TaPtZn2 in P4mm
functional: r2SCAN meta-GGA
resistivity from phonons at 300 K (in the basal plane): 19.79 μΩ cm
resistivity from phonons at 300 K (along c): 15.88 μΩ cm
electron-phonon coupling constant λ: 0.359
electrons' mean free path at 300 K: 13.63 nm

Ta$_3$Si$_4$ in I4/mmm
functional: r2SCAN meta-GGA
resistivity from phonons at 300 K (in the basal plane): 11.23 μΩ cm
resistivity from phonons at 300 K (along c): 61.63 μΩ cm
electron-phonon coupling constant λ: 0.379
electrons' mean free path at 300 K: 8.077 nm

YNiCuSi$_2$ in I$\bar{4}$m2
functional: GGA-PBEsol
resistivity from phonons at 300 K (in the basal plane): 12.55 μΩ cm
resistivity from phonons at 300 K (along c): 7.752 μΩ cm
electron-phonon coupling constant λ: 0.266
electrons' mean free path at 300 K: 11.56 nm

BaNbRhAs$_2$ in I$\bar{4}$m2
functional: GGA-PBEsol
remark: doubtful
resistivity from phonons at 300 K (in the basal plane): 102.5 μΩ cm
resistivity from phonons at 300 K (along c): 233.9 μΩ cm
electron-phonon coupling constant λ: 0.412
electrons' mean free path at 300 K: 2.992 nm

Mg$_2$Y in P6/mmm
functional: r2SCAN meta-GGA
resistivity from phonons at 300 K (in the basal plane): 23.38 μΩ cm
resistivity from phonons at 300 K (along c): 15.32 μΩ cm
electron-phonon coupling constant λ: 0.337
electrons' mean free path at 300 K: 7.575 nm

CdYZn$_4$ in P6/mmm
functional: r2SCAN meta-GGA
resistivity from phonons at 300 K (in the basal plane): 20.33 μΩ cm
resistivity from phonons at 300 K (along c): 29.22 μΩ cm
electron-phonon coupling constant λ: 0.677
electrons' mean free path at 300 K: 5.667 nm

Hf$_4$RhCd in P4/mmm, on the lattice of Hf4RhIn
functional: r2SCAN meta-GGA
resistivity from phonons at 300 K (in the basal plane): 25.91 μΩ cm
resistivity from phonons at 300 K (along c): 81.83 μΩ cm
electron-phonon coupling constant λ: 0.420
electrons' mean free path at 300 K: 5.212 nm

Ta$_2$P$_3$ in P$\bar{6}$m2, on the lattice of Mo2P3
functional: r2SCAN meta-GGA
resistivity from phonons at 300 K (in the basal plane): 72.33 μΩ cm
resistivity from phonons at 300 K (along c): 94.97 μΩ cm
electron-phonon coupling constant λ: 0.844
electrons' mean free path at 300 K: 2.570 nm